Computed values

Sn4As3 (space group R-3m), +2.4% uniaxial strain along [1-100]
functional: PET-MAD-S 1.6 (machine-learned potential)
energy relative to the unstrained cell: 3.035 meV/atom
uniaxial stress, positive in tension: 1.665 GPa

ordered Mg$_{0.4}$Cd$_{0.6}$O (space group Imm2)
functional: DFT-PBEsol
mean electron mass: 0.16 electron masses

LuScSi2O7 (space group C2), +1.8% shear strain between [010] and [001]
functional: HSEsol
calculated smallest direct gap: 6.624 eV

AlB2N2P (space group Cm), on the lattice of GaB2N2P
functional: DFT-PBEsol
mean distance to the nearest neighbour: 1.545 Å
mean distance from the Al site to its 2 nearest neighbours: 1.800 Å

Ni$_{3}$AgCu$_{2}$Sn$_{2}$ (space group Cmmm)
functional: DFT-PBE
longest distance from Sn to its first shell of neighbours: 2.926 Å

RuAg (space group Cmmm), at 3 GPa
functional: DFT-PBE
density of states within about 0.2 eV of the Fermi level: 1.263 states/eV per atom
mean Fermi velocity: 3.814 10⁵ m/s
spin polarisation near the Fermi level: 3.99 %
largest spin moment on one atom: 0.489 μB

YInSc$_{2}$O$_{6}$ (space group R32), at a pressure of 16 GPa
functional: DFT-PBEsol
volume: 11.2 Å³ per atom

CrTi$_{3}$MoN$_{5}$ (space group I4mm)
functional: PET-OMat-S (machine-learned potential)
remark: not the ground state
energy of formation: -1.20 eV per atom

Ba$_{2}$NbTiO$_{6}$ (space group P4/mmm), +1% isotropic strain within the (110) plane
functional: SCAN
density of states within about 0.2 eV of the Fermi level: 0.208 states/eV per atom

Au3Ag3In2 (space group P-6m2)
functional: PET-OMat-S (machine-learned potential)
volume: 18.9 Å³ per atom

MnNi (space group Amm2), +2% [010] uniaxial strain
functional: MEAM (force field)
energy relative to the unstrained cell: 2.372 meV/atom
uniaxial stress, positive in tension: 3.110 GPa

T1-phase NaNbO$_{3}$, -4.5% biaxial strain parallel to (001), zero out-of-plane strain
functional: MS2
mean electron mass: 0.44 electron masses

Sn2ZnO3, sheet, +4% biaxial strain in its plane
functional: DFT-PBE
ionization potential: 4.99 eV

Ga$_{2}$AlAs$_{3}$ (space group I$\bar{4}$m2)
functional: PET-MAD-S 1.6 (machine-learned potential)
volume: 22.9 Å³ per atom

Fe$_{3}$CoNi$_{8}$ (space group Pmmm)
functional: SevenNet-l3i5 (machine-learned potential)
bulk modulus: 196 GPa

LiNbO3-type MgSiO$_{3}$, -2.4% uniaxial deformation along [1$\bar{1}$00], cell otherwise fixed
functional: HSE06@PBE
calculated smallest direct gap: 7.896 eV
lab value: unstrained MgSiO3 (enstatite, Pbca): band gap = 8.8 eV (300 K, normal-incidence specular reflectance)